First-principles data

Within rev-vdW-DF2, an ordered monolayer of the thiol C18H38S (R-SH → RS* + ½ H2, R = octadecyl) on bare Cu(100) (5.26 molecules per nm², 2 per cell) (remark: without the metal adatoms that real thiolates bind) is found to have a number of tail bonds in the gauche conformation of 0 per cell, a mean number of surface anchoring bonds of 4 per molecule and a mean S_ads–Cu_surf bond length of 2.38 angstrom. Within HSE06 on r2SCAN geometries, an O atom (bonded to 2 In and 2 Zn; 3.25 Å from the defect) at an O vacancy holding one H (charge -1; as H on metal; the missing O was bonded to 2 In, 1 Ga and 1 Zn; nearest metals Zn at 1.7 Å, Ga at 1.7 Å, In at 2.0 Å, In at 2.3 Å and Zn at 3.2 Å) in amorphous InGaZnO₄ generated with a cooling rate of 3 K/ps (remark: such values missed their lab check; a learned potential made the glass; it may ionize in a larger cell; metals trap two of the electrons, and in HSE06 such forms are almost never as stable as charge +1) is found to have a nuclear quadrupole coupling constant C_Q of ¹⁷O of 3.00 MHz. Within LAK on r2SCAN geometries, an O atom (bonded to 2 In and 1 Zn; to 1 In, 1 Ga and 1 Zn without the defect; 2.05 Å from the defect) at an O vacancy holding one H (charge -1; as H on metal; the missing O was bonded to 1 In, 1 Ga and 1 Zn; nearest metals In at 1.7 Å, In at 2.0 Å, In at 2.3 Å, Zn at 2.3 Å and Zn at 3.7 Å) in amorphous In-Ga-Zn oxide (In:Ga:Zn = 5:1:6) (remark: such values missed their lab check; a learned potential made the glass; the structure isn't a minimum in HSE06; metals trap two of the electrons, and in HSE06 such forms are almost never as stable as charge +1) is found to have a nuclear quadrupole coupling constant C_Q of ¹⁷O of 3.55 MHz. an adlayer of Cp on Pt(111) (surface cell area 1.69 nm²) was studied in RPBE//rev-vdW-DF2 (remark: not checked against measurements; a forced packing, past saturation), where its mean energy of formation per adsorbate from CH₄(g) and H₂(g) at 4.7 per nm² equals 7.74 eV. Within r2SCAN+rVV10 on r2SCAN geometries, cleavage along the (103) plane of tungsten disilicide (I4/mmm, No. 139) (C11b-type, cleavage between two mixed W–Si planes spaced 2.00 Å apart) (remark: not checked against measurements) is found to have a relaxed work of separation W_sep in the 1×1 surface cell (both surfaces combined) of 5.73 J m-2, a rigid decohesion energy (sum over both surfaces, no relaxation) of 6.07 J m-2 and a σ_max of the rigid traction–separation curve (estimated at the r²SCAN peak position) of 48.5 GPa. Within HSE06 ΔSCF on r2SCAN+rVV10 geometries, an O atom (bonded to C and Si, and to Hf of the surface) of intact adsorbed (3-aminopropyl)triethoxysilane on hydroxylated monoclinic HfO₂(1̄11) surface (2.3 terminal OH/nm², 2.3 bridging OH/nm²) (θ = 0.76 nm⁻²) (remark: not checked against measurements; partly dissociated, with a bond stretched by over 18%; a bond of the surface opens) is found to have a core-level O 1s binding-energy shift (relative to O bonded to C and Si in gaseous APTES) of -0.96 eV. Within r2SCAN with semicore states, an O atom (bonded to 1 Ga and 3 Zn at 1.87 to 2.04 Å) in In-Ga-Zn oxide (amorphous, 1:1:4 metal atomic ratio) (undefected host, quenched structure no. 3) (remark: such values missed their lab check; a learned potential made the glass) is found to have a nuclear quadrupole coupling constant C_Q of ¹⁷O of 2.44 MHz. Within CCSD(T)//ωB97X-D3(BJ), gaseous SnMe2(NH2) (name: amidodimethyltin) (remark: not checked against measurements) is found to have an IP_vert of 7.02 eV, an ionization energy (adiabatic) of 6.20 eV, a vertical electron affinity of 1.04 eV, an adiabatic electron affinity EA_ad of 1.70 eV and a negative-ion vertical detachment energy of 2.27 eV. Methoxytrimethylsilane adsorbed on methylated amorphous SiO2 (a model of SiOCH), with 2.8 Si-CH3 and 1.4 OH per nm² (1.45 nm² cell, gas at 10 Pa) was studied in transition-state theory on ωB97M-V//r2SCAN+rVV10 (remark: not checked against measurements; one patch of a glass that a learned potential made; the slab may have a lower form), where its log10 of the fractional coverage of physisorbed or chemisorbed intact molecules in equilibrium with the gas at 250 °C, not counting reactions equals -6.1. gaseous Te(CF3)Cl (name: chloro(trifluoromethyl)tellurium) was studied in binary-encounter-Bethe (BEB) theory on Hartree-Fock orbitals with an ωB97M-V threshold (remark: not checked against measurements), where its electron-impact ionisation rate coefficient for Maxwellian electrons at kT = 2 eV equals 3.3e-16 m³/s, its electron-impact ionisation rate coefficient for Maxwellian electrons at kT = 3 eV equals 2.4e-15 m³/s, its electron-impact ionisation rate coefficient for Maxwellian electrons at kT = 5 eV equals 1.4e-14 m³/s and its electron-impact ionisation rate coefficient for Maxwellian electrons at kT = 10 eV equals 7.3e-14 m³/s. Within PBEsol (partly with r2SCAN force constants) + T-matrix and Boltzmann transport, Bᵢ in gallium arsenide (defects of charge +1 at 1 × 10²⁰ cm⁻³, no scattering by free electrons or holes) (remark: the same calculation in r2SCAN missed its lab check on dopants that give free carriers; the defect's scattering is probably a little low; from a small supercell, whose images affect the defect strongly) is found to have a suppression of the phonon thermal conductivity at 300 K of 48 % and an added lattice thermal resistivity Δ(1/κL) at 300 K of 25 m K/kW. Within r2SCAN+rVV10, the reaction H(g) + Cl* → HCl(g) (abstraction by a radical) at a surface C atom on otherwise H-covered 4H-SiC(0001̄) (adjacent C-H group, surface supercell of 0.98 nm²) is found to have a net charge of the reacting C atom from Bader analysis of the transition state of -1.98 e, a net charge of the reacting Cl atom from Bader analysis of the transition state of -0.33 e and a net charge of the reacting H atom from Bader analysis of the transition state of 0.01 e. the gas-phase dissociation MoO2(OH)2⁻ → MoO2(OH)⁻ + OH was studied in ωB97M-V//ωB97X-D3(BJ) (remark: not checked against measurements), where its energy change on dissociation at 0 K equals 4.14 eV. Ir on Ta's site in amorphous Ta50Si20N30 (mean over sites) was studied in r2SCAN (remark: a learned potential made the glass), where its Ir Bader charge equals -1.00 e, its volume enclosed by the zero-flux surfaces around Ir equals 20.3 Å³, its magnetic moment of the iridium atom, m(Ir) equals 0.0 μB and its shortest interatomic distance from Ir equals 2.07 angstrom. the reaction Ti(CH3CH(CH3)O)4(NH3)* → Ti(CH3CH(CH3)O)4(NH2)* + H* on N/Ti-terminated TiN(100) was studied in rev-vdW-DF2 (remark: the barrier may be too low, as DFT didn't follow the whole path), where its breaking N-H bond distance at the TS equals 1.60 angstrom, its magnitude of the imaginary vibrational wavenumber at the saddle point, slab kept rigid equals 806 cm-1, its Q_ads^TS (Bader, net) equals -1.25 e and its zero-point energy correction to the forward activation energy equals -0.22 eV. Within ωB97M-V/SMD//B3LYP-D4, the aqueous cleavage of the Si-Si bond of SiH2(OH)-Si(OH)3 (a cluster model of silicon) by water (3 further explicit waters, in pure water, associative path) (remark: this method missed its lab check) is found to have a ΔG of the product complex vs. separated reactants (25 °C) of -112.8 kJ mol⁻¹. H interstitial in amorphous In-Zn-O (In:Zn = 1:3) was studied in r2SCAN (remark: a learned potential made the glass; not checked against measurements; some of its traps are shallow in r2SCAN, and may ionise in a larger cell), where its standard deviation over sites of the energy difference ΔE (hydroxyl adjacent to two trapped electrons minus hydride) at charge -1 equals 0.44 eV. Within r2SCAN+rVV10//rev-vdW-DF2, a (0001)-oriented Al₃Ni₂ surface (P3̄m1, No. 164) (outer planes as cut: Ni/Al/Ni/Al at depths of 0.0/0.7/1.4/2.4 Å, axes: 4.0 × 4.0 × 4.9 Å) (remark: not checked against measurements) is found to have a vacuum work function of 4.7 eV. Within DD-RSH-CAM, C on Sb's site in AlSb (F-43m) is found to have a nearest-neighbour C–Al distance, charge state -1 of 2.06 angstrom and a C dopant offset from the lattice site at q = -1 of 0.01 angstrom. Within ωB97M-V//ωB97X-D3(BJ), the gas-phase formation of Ti(C₂H₅)I₃ and Al(C₂H₅)₂I from TiI₄ and Al(C₂H₅)₃ via ligand exchange (remark: not checked against measurements) is found to have a singlet TS enthalpy at 298 K with respect to the isolated reactants (step 1 of 2) of -13.1 kJ mol⁻¹. Cl substituting for Ir at the coincidence interface of IrAl(110) with Ta-terminated WC-type TaN(0001) (one solute atom per 1.14 nm², matched at 9:16 surface cells, rotated by 5.9°, TaN strained by -0.4% and -4.2%) was studied in RPBE (remark: the same calculation in r2SCAN missed its lab check; an idealized interface, with no sites tried inside the TaN; the conductor would break within itself first), where its Rice-Wang embrittlement energy per solute atom, signed negative for embrittlers and positive for cohesion enhancers, solute ending up on the TaN fracture surface equals -4.11 eV. Within DLPNO-CCSD(T)/CBS//B3LYP-D4 plus ωB97M-V/SMD solvation, silicon–hydrogen bond cleavage by the HF₂⁻ ion in water for silicon modeled as a Si(SiH₃)(OH)₂-H cluster (3 added explicit waters, c(etchant) = 1 mol/L, along the associative path) (remark: this method missed its lab check) is found to have a complexation free energy at 25 °C (reactant complex minus separated reactants) of 11.1 kJ mol⁻¹, a first transition-state free energy referenced to the reactants at infinite separation (silicon–fluorine bond formation, 25 °C) of 55.5 kJ mol⁻¹, a free energy ΔG of the reaction intermediate referenced to infinitely separated reactants (adduct, 25 °C) of 28.0 kJ mol⁻¹, a free energy of the Si–H cleavage/H-transfer transition state TS2 at 25 °C relative to the reactants at infinite separation of 53.3 kJ mol⁻¹ and a ΔG of the product complex vs. separated reactants (25 °C) of -86.4 kJ mol⁻¹. Within harmonic transition-state theory on RPBE//rev-vdW-DF2, the reaction Ni(Me-amd)* → Ni* + Me-amd* on Al/Ni-terminated NiAl(110) precovered with 4.3 CN per nm² (0.94 nm² cell, Me-amd: N,N'-dimethylacetamidinate) (remark: the layer rearranges into a higher form than its reference, and a lower one may exist; the saddle has no imaginary mode on a rigid slab; the search may have missed a lower arrangement of the layer) is found to have a log10(k_rev/s⁻¹) at 300 °C, per site at unit coverages of 5.5. SF₆ on Si(100)-(2×1) where every dimer carries one NH₂ on one atom and one H on the other, the NH₂ always on the same side of the row (molecular adsorption, coverage 0.85 nm⁻²) was studied in ωB97M-V//r2SCAN+rVV10 (remark: not checked against measurements; at best metastable, as a reacted form is lower in r2SCAN+rVV10), where its adsorption energy E_ads (negative = exothermic) equals -0.23 eV. Within r2SCAN, the Al-terminated θ-CuAl₂(110)/O/Al₂-terminated θ-CuAl₂(110) junction with 27.8 O atoms/nm² (layers listed bottom to top, close-packed directions aligned) (remark: an idealized interface; a lower structure may exist) is found to have a d_min(O-Al) of 1.74 angstrom and a d_min(O-Cu) of 3.11 angstrom. A Si atom (bonded to C and 3 Cl, and to O of the surface) of intact adsorbed SiMeCl3 on amorphous Al2O3 with 7.2 OH per nm² (coverage 0.90 per nm²) was studied in HSE06 ΔSCF on r2SCAN+rVV10 geometries (remark: not checked against measurements; one small patch, and a learned potential made the glass; the surface is metastable, as it has a lower form; at best metastable, as a reacted form is lower; a bond of the surface opens), where its core-level Si 2p3/2 binding-energy shift (relative to Si bonded to C and 3 Cl in gaseous SiMeCl3) equals -1.32 eV. B in an interstitial site at the NiAl(110)–Ru(0001) coincidence boundary (1 solute per 0.93 nm², 8:15 surface unit cell match, twist angle 30°, Ru strain -0.2% and -2.2%) was studied in r2SCAN (remark: not checked against measurements; an idealized interface, with no sites tried inside the Ru; the conductor would break within itself first), where its free-surface segregation energy from an interstitial site in bulk NiAl (negative if bound) (solute on the Ru fracture surface) equals -2.98 eV. Si_Sb in gallium antimonide (μi = μi(pure element) for every species) was studied in r2SCAN+rVV10 with HSE06 band edges (remark: an unsure finite-size correction; not checked against measurements), where its defect formation energy at mid-gap equals 0.52 eV and its thermodynamically stable charge state at EF = E_VBM + Eg/2 equals -1 e. The reaction Pt(MeCp)Me3 → C9H15Pt* + H* (dissociative adsorption) on adsorbate-free Ru(0001) (1.01 nm² surface cell) was studied in rev-vdW-DF2//r2SCAN+rVV10 (remark: not checked against measurements), where its adsorption energy before reaction (negative if bound) equals -1.39 eV, its energy of the product relative to the separated reactants equals -1.95 eV and its E_rxn at the most stable site found (product vs. separated reactants) equals -2.08 eV. Within transition-state theory on r2SCAN+rVV10, the reaction MoO2Cl2 → MoO2Cl* + Cl* at a full inhibitor layer of HCOOH (bound by HCOOH → CHO2* + ½ H2; 7.2 per nm²), less one molecule per cell, on clean molybdenum (110) surface (1.54 nm² periodic slab, gas held at 10 Pa) (remark: not checked against measurements; with estimated vibrations) is found to have an Arrhenius activation energy Ea with the adsorbed state as initial state, T = 400 °C of 0.92 eV, a log10 of the pre-exponential factor for the reaction from the adsorbed state in s⁻¹ at 400 °C of 13.2, a log10[k(400 °C)/s⁻¹] for the adsorbed precursor state reacting of 6.4, a common logarithm of the rate coefficient for the reverse process (per second) at 400 °C of 12.6 and a log10 of the forward rate per site in s⁻¹ at 400 °C, ignoring the reverse reaction of 4.2. Within PBEsol, wurtzite AlN with Y on 8.33% of the cation sites (stress-free, one quasi-random Al44Y4N48 cell) (remark: the same calculation in r2SCAN+rVV10 missed its lab check) is found to have a squared thickness-mode coupling factor k_t² of 10.0 %. a (001)-oriented molybdenum disilicide surface (I4/mmm, No. 139) (outer planes as cut: Si/Si/Mo/Si at depths of 0.0/1.3/2.6/3.9 Å, axes: 3.2 × 3.2 × 7.9 Å) was studied in rev-vdW-DF2 (remark: not checked against measurements), where its surface energy γ (at mid-range chemical potentials) equals 3.0 J m-2, its surface energy γ (Si-poor limit) equals 3.5 J m-2 and its surface energy γ (Si-rich limit) equals 2.6 J m-2.